tetragonal Ti3NbRu3Co (P4mm, #99) was studied in PBEsol, where its incompressibility equals 222 GPa.
Within PBEsol, tetragonal indium(III) telluride (I4_1md, #109) is found to have a computed min. direct gap of 1.204 eV. When In2Te3 (F-43m) is measured, the smallest direct gap is 1.14 eV (298 K).